DFT results

At the DFT-r2SCAN level, CdMg (Pm-3m, #221) shows a formation energy of -0.09 eV per atom. Measurements on CdMg (B19, Pmma) find a formation enthalpy of -16 kJ/mol.

According to DFT-HSE06, K3LiMg2Ge2O8 (Pca21) has a calculated band gap of 5.26 eV.